Computed values

RPBE//r2SCAN+rVV10 gives the etch step (*Ge)(*Si)SiF2 + HF(g) → (*Ge)SiF3 + *SiH (HF breaking the Si-Si back bond; once the site has reacted with 1 F2; Ge in place of one of the site's Si neighbours) on (2×1) Si(100) with one fluorine atom chemisorbed on each atom of the surface dimers (1.18 nm² cell) (remark: r2SCAN+rVV10 missed its lab check on barriers) an activation barrier relative to the adsorbed reactants of 1.34 eV, a transition-state energy relative to the separated reactants of 1.43 eV, a back-reaction barrier of 2.21 eV and an overall reaction barrier, taken as the greatest climb from any state to one after it of 1.43 eV.
rev-vdW-DF2//r2SCAN+rVV10 gives the etch step (*N)2(*NH)Zr(NH2) + HCl(g) → (*N)2(*NH)ZrCl + NH3(g) (HCl replacing NH2; Zr in place of the reacting Si atom; the site also has a dative bond to *NH) on β-Si₃N₄(0001) (NH₂: 6.0 nm⁻², NH: 6.0 nm⁻²) (1.50 nm² cell) (remark: r2SCAN+rVV10 missed its lab check on barriers; a barrierless path may exist; a higher saddle may lie on the way; the saddle covers only a later part of the step; the saddle may be that of another motion) a reaction barrier relative to the initial structure of the pathway of 0.34 eV, a transition-state energy relative to the separated reactants of -1.58 eV and an overall activation barrier including desorption (largest uphill energy difference from any state to a later one) of 0.46 eV.
rev-vdW-DF2//r2SCAN+rVV10 predicts that the etch step (*O)3Hf(OH) + HCl(g) → (*O)3HfCl + H2O(g) (HCl replacing OH; Hf in place of the reacting Si atom) on α-cristobalite SiO2(101) with 4.9 single silanols per nm² (1.63 nm² cell) (remark: r2SCAN+rVV10 missed its lab check on barriers; a higher saddle may lie on the way; the saddle covers only a later part of the step) has a reaction barrier relative to the initial structure of the pathway of 0.55 eV, a transition-state energy relative to the separated reactants of -0.81 eV and an overall activation barrier including desorption (largest uphill energy difference from any state to a later one) of 1.02 eV.
rev-vdW-DF2//r2SCAN+rVV10 gives the reaction H* + H* → H2(g) (recombinative desorption; both atoms leave one Si atom) with both atoms from the first of two neighbouring top atoms that aren't dimerised (SiH-H and SiH-H) on H-covered Ge(001)-2×1, with its top layer of Si (2.56 nm² cell) (remark: r2SCAN+rVV10 missed its lab check on barriers; the saddle covers only part of the step) a ΔE‡ of 1.86 eV and a barrier for the back reaction of the adsorbed products of 0.44 eV.